Calculated properties

C$_{12}$H$_{22}$N$_4$O$_{10}$ (P$\bar{1}$) was studied in r²SCAN+rVV10, where its conduction-band effective mass equals 9.40 mₑ.

silver zinc gallium sulfide (AgZn$_3$GaS$_5$) (P1) was studied in DFT (r2SCAN), where its conduction-band effective mass equals 0.21 mₑ.

mercury(I) monofluorophosphate (Ibam) was studied in DFT (r2SCAN), where its conduction-band effective mass equals 0.39 mₑ.

Within DFT (r2SCAN), barium tetratitanate (Pmmn) is found to have a conduction-band effective mass of 2.40 mₑ.

calcium cadmium selenide (Ca$_3$CdSe$_4$) (P4/mmm) was studied in r²SCAN+rVV10, where its conduction-band effective mass equals 0.25 mₑ.

PbZrO3 (P4mm) was studied in DFT (r2SCAN), where its conduction-band effective mass equals 0.35 mₑ.

Cs$_2$HfAt$_6$ (Fm$\bar{3}$m) was studied in r²SCAN+rVV10, where its conduction-band effective mass equals 1.20 mₑ.

cesium silver manganese bromide (Cs$_2$Ag$_2$MnBr$_6$) (R$\bar{3}$m) was studied in r²SCAN+U+rVV10, where its conduction-band effective mass equals 0.29 mₑ.

Within r²SCAN+U+rVV10, strontium lead manganese chloride (SrPb$_2$MnCl$_8$) (P2/m) is found to have a conduction-band effective mass of 0.93 mₑ.

cesium copper hydride (Cs$_2$CuH$_5$) (I4mm) was studied in DFT (r2SCAN), where its conduction-band effective mass equals 1.20 mₑ.

Within r²SCAN+rVV10, C$_2$H$_2$N$_6$ (P2$_1$/c) is found to have a conduction-band effective mass of 6.00 mₑ.

Cs5Ga3Se7 (C2/m) was studied in r²SCAN+rVV10, where its conduction-band effective mass equals 1.10 mₑ.

double perovskite calcium orthotellurate was studied in DFT (r2SCAN), where its conduction-band effective mass equals 0.62 mₑ.

TlC$_3$H$_2$S (P$\bar{1}$) was studied in DFT (r2SCAN), where its conduction-band effective mass equals 0.70 mₑ.

Ta3TeI7 (P63mc) was studied in r²SCAN+rVV10, where its conduction-band effective mass equals 1.20 mₑ.

Within r²SCAN+rVV10, NaCu2VSe4 (P-42m) is found to have a conduction-band effective mass of 3.10 mₑ.